Calculated properties

- orthorhombic YAlGeO5 in Pbam, (2 0 1) face: r2SCAN ionization potential 6.98 eV